compound & case & method & remark & avg. ⁶⁷Zn QCC magnitude (C_Q, all sites) [MHz] & average magnitude of C_Q(⁶⁷Zn) for the 20 Zn atoms bonded to 4 O [MHz] & average magnitude of C_Q(⁶⁷Zn) for the 3 Zn atoms bonded to 5 O [MHz] \\
\hline
amorphous InGaZnO4 of low density (5.53 g/cm³) & 24 Zn atoms, defect-free, quenched sample 8 & HSE06 on r²SCAN geometries & such values missed their lab check; a learned potential made the glass & 23.9 & 24.0 & 15.5 \\